Calculated properties

## amorphous Al2O3 bearing 7.2 OH groups per square nanometer, C atom (bonded to N and 3 C) of intact adsorbed tBuNH2, coverage 0.90 per nm²
PBEsol ΔSCF on r2SCAN+rVV10 geometries results
remark: one small patch, and a learned potential made the glass; the surface is metastable, as it has a lower form
C 1s core-level binding energy (CLBE, from the surface's pre-adsorption vacuum level, aligned to one measured peak): 292.07 eV

## breakup of surface-bound SiCl2F into surface-bound SiCl2 and F fragments on (021)-oriented, Si-terminated C49 TiSi2 (crystal axes chosen so that a < c < b)
rev-vdW-DF2 results
F-Si bond length in the transition state (breaking bond): 2.09 Å
rigid-slab imaginary frequency at the first-order saddle point, given as a positive number: 181 cm⁻¹
q_Bader(ads) at the TS: -0.87 e
E_ZPE(TS) − E_ZPE(IS): -0.05 eV

## reaction [Ru(H2O)6]³⁺ + C2H2N3⁻ ⇌ [Ru(C2H3N3)(OH)(H2O)4]²⁺ + H2O in aqueous solution, ligand, in any protonation state: 1,2,3-triazole
PBE0-D3(BJ)/SMD//B3LYP-D4 with no outer waters results
remark: the same calculation in ωB97M-V/SMD missed its lab check; the method's mean absolute error on like measurements is 8.8 log units
log10 of the stability constant at 25 °C: 30.6

## reaction Mo(CH2CHCH2)4(g) + NH3(g) → Mo(s) + 11/3 CH3CHCH2(g) + HCN(g)
CCSD(T) with measured sublimation enthalpies results
ΔrH(298 K): -0.76 eV

## InP, H(P) defect, neutral, H relaxed off the site, like an interstitial beside a vacancy, 1e20 defects/cm³
HSE06 (partly with r2SCAN force constants) + T-matrix and Boltzmann transport results
remark: the same calculation in r2SCAN missed its lab check
phonon thermal conductivity at 300 K with mean free paths limited to 20 nm by boundary scattering: 3.27 W m⁻¹ K⁻¹
phonon thermal conductivity at 300 K with mean free paths limited to 100 nm by boundary scattering: 5.91 W m⁻¹ K⁻¹
phonon thermal conductivity at 300 K with mean free paths limited to 1000 nm by boundary scattering: 9.87 W m⁻¹ K⁻¹

## amorphous In-Ga-Zn oxide (In:Ga:Zn = 5:1:3), In atom (bonded to 5 O; 3.68 Å from the defect) at an O vacancy (charge 0; the missing O was bonded to 3 In and 1 Zn; nearest metals In at 1.7 Å, In at 1.9 Å, Zn at 2.2 Å, In at 2.7 Å and In at 3.5 Å)
DFT (r2SCAN) results
remark: such values missed their lab check, which had only other elements; a learned potential made the glass
¹¹⁵In NMR quadrupolar coupling parameter C_Q: -169 MHz
asymmetry parameter η of the electric field gradient tensor: 0.50

## SF6/Si(100)-p(2×2), clean surface with buckled dimers, coverage 0.85 per nm², reacted: split into SF3 (on Si) and 3 × F (on Si), 3 S-F bonds opened
rev-vdW-DF2//r2SCAN+rVV10 results
remark: the same calculation in r2SCAN+rVV10 missed its lab check; other products may be lower
E_ads for reactive adsorption from the gas phase (negative if exothermic): -8.89 eV

## aqueous [Cd(C6H5N3)(H2O)5]²⁺, octahedral, singlet, ligand bound by 1 ring N, protonated at ring N; ligand, in any protonation state: benzotriazole
ωB97M-V/SMD//B3LYP-D4 with no outer waters results
Cd-N(ring) bond order (Wiberg): 0.16
WBI_min(Cd–OH2): 0.09
WBI_max(Cd–OH₂): 0.11